When a bilayer of MoSSe (Se-Mo-S from the bottom) on MoSSe (S-Mo-Se from the bottom) with its upper layer shifted 1/6 of the cell's long diagonal from AbA AbA stacking (at +4% biaxial strain, sites lettered from the bottom, anions in capitals, AbA BcB is at 1/3) is calculated with r2SCAN+rVV10 (remark: not checked against measurements), the energy relative to AbA BcB stacking is 47.90 meV per unit cell, the interlayer spacing between the facing atomic planes is 3.615 Å and the electrostatic potential step (vacuum above minus below) is -7.7 mV.